Relaxed structures from a DFT study of Ru(Me-amd)2(CO)2 adsorbed on Ru(0001) precovered with 1.3 Me-amd per nm²

They can include metastable forms and reference structures, such as a clean host or a free molecule. Learned potentials proposed many of the starting structures, and made any amorphous part.

A slab (C18H36N8O2Ru101), relaxed in rev-vdW-DF2 with the first 50 atoms held:
165
Lattice="13.5531 0 0 -6.7765 11.7373 0 0 0 32.5" pbc="T T F"
Ru 0 1.565 6
Ru 2.711 1.565 6
Ru 5.421 1.565 6
Ru 8.132 1.565 6
Ru 10.842 1.565 6
Ru -1.355 3.912 6
Ru 1.355 3.912 6
Ru 4.066 3.912 6
Ru 6.777 3.912 6
Ru 9.487 3.912 6
Ru -2.711 6.26 6
Ru 0 6.26 6
Ru 2.711 6.26 6
Ru 5.421 6.26 6
Ru 8.132 6.26 6
Ru -4.066 8.607 6
Ru -1.355 8.607 6
Ru 1.355 8.607 6
Ru 4.066 8.607 6
Ru 6.776 8.607 6
Ru -5.421 10.955 6
Ru -2.711 10.955 6
Ru 0 10.955 6
Ru 2.711 10.955 6
Ru 5.421 10.955 6
Ru 1.355 0.782 8.138
Ru 4.066 0.782 8.138
Ru 6.777 0.782 8.138
Ru 9.487 0.782 8.138
Ru 12.198 0.782 8.138
Ru 0 3.13 8.138
Ru 2.711 3.13 8.138
Ru 5.421 3.13 8.138
Ru 8.132 3.13 8.138
Ru 10.843 3.13 8.138
Ru -1.355 5.477 8.138
Ru 1.355 5.477 8.138
Ru 4.066 5.477 8.138
Ru 6.777 5.477 8.138
Ru 9.487 5.477 8.138
Ru -2.711 7.825 8.138
Ru 0 7.825 8.138
Ru 2.711 7.825 8.138
Ru 5.421 7.825 8.138
Ru 8.132 7.825 8.138
Ru -4.066 10.172 8.138
Ru -1.355 10.172 8.138
Ru 1.355 10.172 8.138
Ru 4.066 10.172 8.138
Ru 6.777 10.172 8.138
Ru -0.004 1.571 10.282
Ru 2.711 1.562 10.271
Ru 5.424 1.563 10.271
Ru 8.13 1.568 10.277
Ru 10.845 1.567 10.275
Ru -1.353 3.912 10.278
Ru 1.351 3.913 10.278
Ru 4.066 3.909 10.282
Ru 6.776 3.916 10.275
Ru 9.485 3.915 10.279
Ru -2.71 6.261 10.277
Ru -0.001 6.26 10.265
Ru 2.706 6.267 10.282
Ru 5.423 6.266 10.275
Ru 8.128 6.261 10.266
Ru -4.064 8.604 10.278
Ru -1.356 8.609 10.279
Ru 1.356 8.606 10.274
Ru 4.065 8.601 10.289
Ru 6.777 8.607 10.276
Ru -5.422 10.958 10.275
Ru -2.706 10.954 10.271
Ru -0.002 10.957 10.277
Ru 2.709 10.957 10.265
Ru 5.418 10.958 10.272
Ru 1.398 0.753 12.326
Ru 4.069 0.78 12.341
Ru 6.787 0.78 12.345
Ru 9.465 0.792 12.333
Ru 2.743 3.128 12.328
Ru 5.417 3.126 12.343
Ru 8.13 3.134 12.342
Ru 10.792 3.161 12.33
Ru 4.069 5.424 12.328
Ru 6.783 5.449 12.33
Ru -1.378 5.494 12.334
Ru 1.36 5.475 12.328
Ru 9.489 5.479 12.342
Ru -2.708 7.819 12.344
Ru -0.019 7.829 12.335
Ru 8.158 7.835 12.334
Ru -4.059 10.174 12.341
Ru -1.357 10.174 12.341
Ru 1.337 10.2 12.326
Ru 4.052 10.207 12.315
Ru 6.812 10.172 12.316
Ru 12.204 0.791 12.402
Ru -0.001 3.122 12.4
Ru 2.718 7.834 12.406
Ru 5.416 7.826 12.404
N 12.331 0.925 14.469
N -0.06 2.942 14.467
N 5.232 7.836 14.471
N 2.904 7.921 14.471
H 0.669 4.904 14.606
H 7.271 7.356 14.619
H 0.826 7.662 14.641
H 4.248 11.027 14.617
C -0.579 1.899 15.128
C 4.071 7.959 15.13
C 0.553 4.015 15.251
C 6.458 7.73 15.265
C 1.675 7.992 15.264
C 4.954 11.587 15.257
H 1.559 3.739 15.614
H 1.45 9.024 15.593
H 5.714 10.872 15.623
H 6.785 8.707 15.664
H 11.148 0.232 16.112
H -0.08 4.32 16.102
H 6.352 7.011 16.095
H 1.711 7.326 16.143
C -0.432 1.812 16.63
C 4.071 8.16 16.629
H 3.265 8.838 16.936
H -0.363 0.77 16.96
H 0.471 2.329 16.969
H 5.017 8.586 16.977
H -1.296 2.27 17.142
H 3.919 7.205 17.161
H 5.388 0.485 17.908
H 6.989 3.016 18.399
H 5.267 2.656 18.619
H -1.25 10.623 18.665
C -1.453 11.684 18.869
H 4.276 0.014 19.229
C 6.203 2.858 19.154
H 6.083 3.791 19.718
N 6.269 0.434 19.839
C 6.556 1.717 20.065
O 2.873 10.601 20.668
H -0.086 8.189 20.771
H -3.614 9.281 21.143
C 1.869 11.006 21.095
N 7.194 1.831 21.229
H 3.718 1.327 21.262
H 7.525 3.921 21.285
H 8.981 2.916 21.526
C 7.895 2.981 21.728
H -1.583 7.805 21.658
C -0.643 8.378 21.704
Ru 0.219 11.558 21.756
N -0.878 9.785 21.869
C -3.369 9.678 22.14
C -2.041 10.38 22.117
C 3.943 0.979 22.291
N -1.837 11.683 22.318
H -4.173 10.358 22.443
H -0.036 7.971 22.534
H 2.992 0.66 22.751
H 7.77 3.048 22.819
H -3.353 8.831 22.841
H 4.308 1.849 22.856
C 0.863 11.49 23.505
O 1.279 11.499 24.589

A slab (C8H18N4Ru100), relaxed in rev-vdW-DF2 with the first 50 atoms held:
130
Lattice="13.5531 0 0 -6.7765 11.7373 0 0 0 25" pbc="T T F"
Ru 0 1.565 6
Ru 2.711 1.565 6
Ru 5.421 1.565 6
Ru 8.132 1.565 6
Ru 10.842 1.565 6
Ru -1.355 3.912 6
Ru 1.355 3.912 6
Ru 4.066 3.912 6
Ru 6.777 3.912 6
Ru 9.487 3.912 6
Ru -2.711 6.26 6
Ru 0 6.26 6
Ru 2.711 6.26 6
Ru 5.421 6.26 6
Ru 8.132 6.26 6
Ru -4.066 8.607 6
Ru -1.355 8.607 6
Ru 1.355 8.607 6
Ru 4.066 8.607 6
Ru 6.776 8.607 6
Ru -5.421 10.955 6
Ru -2.711 10.955 6
Ru 0 10.955 6
Ru 2.711 10.955 6
Ru 5.421 10.955 6
Ru 1.355 0.782 8.138
Ru 4.066 0.782 8.138
Ru 6.777 0.782 8.138
Ru 9.487 0.782 8.138
Ru 12.198 0.782 8.138
Ru 0 3.13 8.138
Ru 2.711 3.13 8.138
Ru 5.421 3.13 8.138
Ru 8.132 3.13 8.138
Ru 10.843 3.13 8.138
Ru -1.355 5.477 8.138
Ru 1.355 5.477 8.138
Ru 4.066 5.477 8.138
Ru 6.777 5.477 8.138
Ru 9.487 5.477 8.138
Ru -2.711 7.825 8.138
Ru 0 7.825 8.138
Ru 2.711 7.825 8.138
Ru 5.421 7.825 8.138
Ru 8.132 7.825 8.138
Ru -4.066 10.172 8.138
Ru -1.355 10.172 8.138
Ru 1.355 10.172 8.138
Ru 4.066 10.172 8.138
Ru 6.777 10.172 8.138
Ru 0 1.567 10.274
Ru 2.709 1.567 10.268
Ru 5.42 1.565 10.279
Ru 8.129 1.561 10.275
Ru 10.842 1.564 10.27
Ru -1.346 3.913 10.28
Ru 1.35 3.908 10.276
Ru 4.064 3.912 10.273
Ru 6.771 3.913 10.273
Ru 9.486 3.911 10.268
Ru -2.711 6.258 10.271
Ru -0.003 6.259 10.275
Ru 2.711 6.26 10.284
Ru 5.424 6.257 10.274
Ru 8.124 6.262 10.284
Ru -4.068 8.607 10.28
Ru -1.355 8.604 10.272
Ru 1.35 8.61 10.277
Ru 4.064 8.609 10.277
Ru 6.78 8.607 10.276
Ru -5.422 10.956 10.274
Ru -2.713 10.955 10.278
Ru 0 10.956 10.272
Ru 2.705 10.951 10.27
Ru 5.418 10.956 10.281
Ru 1.367 0.764 12.334
Ru 4.065 0.781 12.344
Ru 6.774 0.777 12.339
Ru 9.487 0.787 12.343
Ru 12.182 0.752 12.329
Ru 2.734 3.134 12.333
Ru 5.407 3.108 12.334
Ru 8.148 3.098 12.327
Ru 10.797 3.107 12.322
Ru 9.5 5.444 12.309
Ru 1.401 5.504 12.33
Ru 4.043 5.486 12.332
Ru -2.69 7.841 12.322
Ru 0.012 7.84 12.335
Ru 2.711 7.824 12.341
Ru 5.371 7.853 12.329
Ru -4.048 10.191 12.334
Ru -1.354 10.176 12.34
Ru 1.351 10.169 12.341
Ru 4.063 10.177 12.343
Ru 6.753 10.189 12.33
Ru -0.005 3.131 12.402
Ru -1.352 5.463 12.404
Ru 6.788 5.479 12.401
Ru 8.123 7.817 12.402
N -0.148 3.254 14.465
N -1.317 5.266 14.468
N 6.926 5.604 14.467
N 8.052 7.645 14.472
H 1.214 1.665 14.632
H 5.641 3.95 14.622
H -2.054 7.222 14.633
H -4.824 9.627 14.617
C -0.818 4.21 15.123
C 7.542 6.592 15.128
C 0.461 2.181 15.253
C 6.344 4.516 15.255
C -1.963 6.315 15.256
C -4.975 8.754 15.272
H -0.282 1.425 15.566
H 7.112 3.804 15.608
H -2.982 6.023 15.571
H -3.997 8.516 15.729
H 0.991 2.568 16.139
H 5.765 4.892 16.115
H -1.37 6.595 16.143
H 7.873 9.064 16.061
C -1.031 4.085 16.615
C 7.663 6.51 16.634
H -1.066 3.034 16.921
H -1.975 4.552 16.917
H 7.821 5.473 16.955
H 8.499 7.11 17.005
H 6.744 6.873 17.125
H -0.219 4.574 17.178
